First-principles data

Calculations on a sheet of Mo2ReS5Se (biaxially strained in plane by +0.8%) with PBE yield an energy difference ΔE with respect to the unstrained lattice of 1.218 meV per atom and an average in-plane stress (tensile positive) of 1.103 N/m.

With MACE-MPA-0 (machine-learned potential), we obtain for MoAg6 in Fm-3m, cubic (uniaxial strain ε = -1% along [111]) an energy difference ΔE with respect to the unstrained lattice of 0.677 meV per atom and a stress along the uniaxial loading direction (positive for tension) of -1.106 GPa.

With PBEsol, we obtain for B2 RuAl in Pm-3m (+2.4% biaxial strain in the (001) plane) (remark: doubtful) an energy difference ΔE with respect to the unstrained lattice of 15.79 meV per atom.

Calculations on YIn2AlO6 in R3 (+0.8% uniaxial strain along [0001]) with PBE yield an energy difference ΔE with respect to the unstrained lattice of 0.435 meV per atom and a stress along the uniaxial loading direction (positive for tension) of 1.385 GPa.

Calculations on paraelectric LiNbO3 (+1.5% (11-20) biaxial strain) with PET-OMat-S (machine-learned potential) yield an energy difference ΔE with respect to the unstrained lattice of 4.559 meV per atom and a mean biaxial stress (tension positive) of 4.329 GPa.

Calculations on SiO2 in I41/amd (+3% biaxial strain in the (100) plane) with revPBE yield an energy difference ΔE with respect to the unstrained lattice of 20.49 meV per atom and a mean biaxial stress (tension positive) of 11.61 GPa.

Calculations on alpha-Si3N4 in P31c (-1% biaxial strain in the (10-10) plane) with PBEsol yield an energy difference ΔE with respect to the unstrained lattice of 3.064 meV per atom and a mean biaxial stress (tension positive) of -4.687 GPa.

With PBE, we obtain for Li2HfMoO6 in C2, monoclinic (-2.4% (010) biaxial strain) an energy difference ΔE with respect to the unstrained lattice of 6.261 meV per atom and a mean biaxial stress (tension positive) of -3.159 GPa.

With PET-OMAD-S (machine-learned potential), we obtain for wurtzite InAs in P63mc (+2% uniaxial strain along [1-100]) an energy difference ΔE with respect to the unstrained lattice of 2.185 meV per atom and a stress along the uniaxial loading direction (positive for tension) of 1.249 GPa.

Calculations on Co3Ag in Imm2, orthorhombic (+3% shear deformation between [001] and [010]) with EAM (force field) yield an energy difference ΔE with respect to the unstrained lattice of 0.307 meV per atom and a shear component of the stress tensor of 0.259 GPa.

Calculations on HfSnS4 in Cmmm (+2% biaxial strain in the (001) plane, other dimensions held) with PET-OMat-S (machine-learned potential) yield an energy difference ΔE with respect to the unstrained lattice of 8.101 meV per atom and a mean biaxial stress (tension positive) of 2.608 GPa.

With LDA, we obtain for CsCdI2Br in Pmmm (-1.2% uniaxial strain along [010]) an energy difference ΔE with respect to the unstrained lattice of 0.855 meV per atom and a stress along the uniaxial loading direction (positive for tension) of -0.641 GPa.

With MACE-MPA-0 (machine-learned potential), we obtain for ullmannite (NiSbS) (+1.6% (001) biaxial strain) an energy difference ΔE with respect to the unstrained lattice of 5.827 meV per atom and a mean biaxial stress (tension positive) of 3.175 GPa.

With PBEsol, we obtain for AlInGa4As6 in Cm (+3.6% biaxial strain in the (001) plane) an energy difference ΔE with respect to the unstrained lattice of 26.26 meV per atom and a mean biaxial stress (tension positive) of 4.644 GPa.

Calculations on Sn2SiGeO8 in Pmmm (+2% biaxial strain in the (001) plane, other dimensions held) with PET-OMAD-S (machine-learned potential) yield an energy difference ΔE with respect to the unstrained lattice of 15.20 meV per atom and a mean biaxial stress (tension positive) of 11.04 GPa.

Calculations on zinc-blende InP in F-43m (+3.6% shear strain between [110] and [001]) with r2SCAN yield an energy difference ΔE with respect to the unstrained lattice of 4.780 meV per atom and a shear component of the stress tensor of 1.650 GPa.

Calculations on In2GaP2As in Imm2, orthorhombic (+1.5% (001) biaxial strain) with PBE yield an energy difference ΔE with respect to the unstrained lattice of 3.031 meV per atom and a mean biaxial stress (tension positive) of 1.280 GPa.

With PET-OMat-S+D3(BJ) (machine-learned potential), we obtain for 1T-SnSe2 (uniaxially strained by -2.25% along [1-100], zero transverse strain) an energy difference ΔE with respect to the unstrained lattice of 4.595 meV per atom and a stress along the uniaxial loading direction (positive for tension) of -2.600 GPa.

With PET-OMat-S (machine-learned potential), we obtain for rutile VO2 in P4_2/mnm, tetragonal (uniaxial strain ε = +2% along [001]) (remark: doubtful: it relaxed to a cell whose proportions differ from the given one's by over 8%) an energy difference ΔE with respect to the unstrained lattice of 3.167 meV per atom and a stress along the uniaxial loading direction (positive for tension) of 5.103 GPa.

With PBEsol, we obtain for Ba4BiSb in I4mm (-2% biaxial strain in the (001) plane) an energy difference ΔE with respect to the unstrained lattice of 4.980 meV per atom and a mean biaxial stress (tension positive) of -0.916 GPa.

Calculations on WCr3O8 in Cmmm, orthorhombic (+1.6% (001) biaxial strain) with PBEsol (remark: doubtful) yield an energy difference ΔE with respect to the unstrained lattice of 5.962 meV per atom.

Calculations on K2Na3Ag3Se4 in Cm, monoclinic (+2% (001) biaxial strain) with PBE yield an energy difference ΔE with respect to the unstrained lattice of 2.851 meV per atom and a mean biaxial stress (tension positive) of 0.816 GPa.

Calculations on Li2SrGeS4 in I-42m, tetragonal (+1.6% (001) biaxial strain) with PET-MAD-S 1.6 (machine-learned potential) yield an energy difference ΔE with respect to the unstrained lattice of 2.666 meV per atom and a mean biaxial stress (tension positive) of 1.257 GPa.

Calculations on 3C-SiC in F-43m, cubic (+0.5% (111) biaxial strain) with LDA yield an energy difference ΔE with respect to the unstrained lattice of 0.929 meV per atom and a mean biaxial stress (tension positive) of 3.006 GPa.

With MACE-MPA-0 (machine-learned potential), we obtain for CdGeN2 in P3m1 (+3% biaxial strain in the (10-10) plane) an energy difference ΔE with respect to the unstrained lattice of 17.14 meV per atom and a mean biaxial stress (tension positive) of 6.454 GPa.

With PET-OMat-S (machine-learned potential), we obtain for HfTa2C3 in C2/m, monoclinic (uniaxially strained by +3% along [010], zero transverse strain) an energy difference ΔE with respect to the unstrained lattice of 16.13 meV per atom and a stress along the uniaxial loading direction (positive for tension) of 14.45 GPa.

With LDA, we obtain for Zn2Hg2Se3Te in Pm (-1.2% uniaxial strain along [100]) an energy difference ΔE with respect to the unstrained lattice of 0.830 meV per atom and a stress along the uniaxial loading direction (positive for tension) of -0.821 GPa.

With PET-MAD-S 1.6 (machine-learned potential), we obtain for zinc-blende AlAs (uniaxial strain ε = +4.5% along [001]) an energy difference ΔE with respect to the unstrained lattice of 10.85 meV per atom and a stress along the uniaxial loading direction (positive for tension) of 3.492 GPa.

Calculations on CuAlAsCl in R3m, rhombohedral (+1.2% (0001) biaxial strain) with PET-OMat-S (machine-learned potential) yield an energy difference ΔE with respect to the unstrained lattice of 2.228 meV per atom and a mean biaxial stress (tension positive) of 1.293 GPa.

With PET-OMat-S (machine-learned potential), we obtain for K2As2SnS6 in P-3 (-0.75% uniaxial strain along [11-20]) an energy difference ΔE with respect to the unstrained lattice of 0.251 meV per atom and a stress along the uniaxial loading direction (positive for tension) of -0.405 GPa.

With SevenNet-l3i5 (machine-learned potential), we obtain for Fe2Co7Ni in P3m1, trigonal (+3% (0001) biaxial strain) an energy difference ΔE with respect to the unstrained lattice of 24.87 meV per atom and a mean biaxial stress (tension positive) of 10.01 GPa.

With PET-MAD-S 1.6 (machine-learned potential), we obtain for Cs2SiCl2F4 in I4/mmm (+0.5% biaxial strain in the (110) plane) an energy difference ΔE with respect to the unstrained lattice of 0.005 meV per atom and a mean biaxial stress (tension positive) of 0.037 GPa.